| formula | space group | system | method | result |
|---|---|---|---|---|
| rutile WO2 | P42/mnm | (001) surface, 4.0 Å film | GGA-PBE | density of states within about 0.2 eV of the Fermi level 0.278 states/eV per atom |
| Zr3CN2(10-10) surface | P-3m1, no. 164 | 11.3 Å film | optB88-vdW | work function 3.8 eV |
| Ba2TiSnO6 | P4/mmm, no. 123 | - | GGA-PBEsol | volume 13 Å³/atom |
| ZnI2 | - | S substituting for I in a sheet, 1 in 24 | r2SCAN meta-GGA | substitution energy 1.4 eV |